Computed values

compound; case; theory; remark; E_vac − E_VBM [eV]
SSeZr; 2D sheet; vdW-DF-C09; doubtful; 5.73
BiSbTe3; 2D sheet, uniaxially strained in-plane by +1.5%, normal to a shortest lattice vector; PBE+D4; -; 5.14
Ge2SSe; 2D sheet; HSE06@PBE; -; 4.54
In2SeS; sheet; HSE06@PBE; doubtful; 6.72
CrCl3; sheet, +3% biaxial strain in its plane; DFT (PBEsol); -; 6.54
Bi2GeTe4; 2D sheet, +3% in-plane biaxial strain; r2SCAN meta-GGA; doubtful; 5.63
OPb; 2D sheet, -0.5% in-plane biaxial strain; DFT (PBE); -; 4.62
SSe3W2; 2D sheet; r2SCAN meta-GGA; doubtful; 5.26
GaTe; sheet, +0.75% biaxial strain in its plane; DFT (PBEsol); -; 5.33
Ga5In3Se8; 2D sheet; DFT (PBE); doubtful; 5.75
PtS2Se2Sn; 2D sheet; DFT (PBE); -; 5.93
AsCrS4; 2D sheet, +1.5% in-plane biaxial strain; r2SCAN meta-GGA; not the ground state; 6.37
GeSb2SeTe3; 2D sheet, uniaxial strain of +1% parallel to the shortest primitive vector, no Poisson relaxation; DFT (PBE); doubtful; 4.95
MgBr2; sheet; DFT (PBEsol); -; 7.21
GeS; sheet, on the lattice of GeSe; DFT (PBEsol); -; 5.13
C2NbSb; 2D sheet, uniaxially strained in-plane by -1.2%, normal to a shortest lattice vector; HSE06@PBE; doubtful; 6.12